Formula & Symmetry & Case & Theory & Remark & Result \\
\hline
cubic platinum & Fm-3m & decohesion at a (111) layer of ruthenium atoms substituting for platinum, 1 Ru per 4 primitive in-plane unit cells (planar density 3.72 × 10¹⁴ cm⁻²), electrically neutral cell, fracture plane between layers initially 2.27 Å apart & PBEsol on rescaled r2SCAN geometries & not checked against measurements & relaxed cleavage energy (sum over both faces) 4.03 J/m2 \\
quartz (silica) & P3221 & lead substitutional on silicon (Pb_Si), charge +1, spin 1/2, about C1 symmetry, nucleus: Pb with 4 O at 1.97 to 2.21 Å, part of the defect, 2.21 Å from the atom with the most spin & DD-PBE0 on HSE06 geometries & HSE06, which gave the structure, may spread the hole too far; the isotropic part lacks core polarization & isotropic ²⁰⁷Pb hyperfine coupling a -2.40 MHz; axial ²⁰⁷Pb hyperfine coupling b (A∥ = a + 2b) -16.5 MHz \\
NH2/NH-terminated β-Si3N4(0001) (6.0 NH2 nm⁻², 6.0 NH nm⁻²) & - & reaction N-SiCl3* + NH3 → N-SiCl2(NH2)* + HCl (co-reactant's ligand exchange; following N-H* + SiCl4 → N-SiCl3* + HCl; the grafted Si is bonded to one NH of the surface), surface cell area 1.50 nm² & r2SCAN+rVV10 & not checked against measurements & adsorption energy before reaction, E(adsorbed) − E(separated) -0.36 eV; reaction energy from separated reactants to separated products 0.29 eV; product-complex energy relative to the separated reactants (products adsorbed, not yet desorbed) -0.85 eV; E_des of the gaseous product 1.14 eV \\
dissociative ionization of gaseous NiI2 into NiI + I⁺ + 2 e⁻ by electron impact & - & - & r2SCAN-D4//ωB97X-D3(BJ) & not checked against measurements; includes a large, rough spin-orbit shift & thermochemical onset at 0 K 13.39 eV \\
O diffusion toward the bulk at the Ru(0001) surface & - & O areal density 1.7 nm⁻², from the energetically preferred site in the top 2.15 Å to that 2.15–4.3 Å below the surface & BEEF-vdW on rescaled rev-vdW-DF2 geometries & - & zero-point-exclusive overall barrier height 2.50 eV \\
(110) face of bare tungsten & - & ordered monolayer of the carboxylic acid C7H6O2 (R-COOH → RCOO* + ½ H2, R = phenyl), areal density 3.54 nm⁻², 1-molecule supercell & r2SCAN+rVV10 on rev-vdW-DF2 geometries & not checked against measurements & φ (uncoated substrate) 5.02 eV \\
2H-aluminum nitride & - & silicon substitutional on nitrogen (Si_N), charge +2, spin 3/2, about C3v symmetry, nucleus: Al with 4 N at 1.86 to 1.90 Å, 4.9 Å from the atom with the most spin, mean of 6 alike & r2SCAN on HSE06 geometries & - & aluminum-27 nuclear quadrupole coupling eQV_zz/h -3.54 MHz; Voronoi spin population of the atom 0.007 electrons \\
reaction [Mg(H2O)6]²⁺ + C5H7O2⁻ ⇌ [Mg(C5H7O2)(H2O)4]⁺ + 2 H2O in aqueous solution & - & ligand, in any protonation state: acetylacetonate & PBE0-D3(BJ)/SMD//B3LYP-D4 with no outer waters & the same calculation in ωB97M-V/SMD missed its lab check; the method's mean absolute error on like measurements is 8.8 log units & binding constant expressed as log10 K at 25 °C 12.3 \\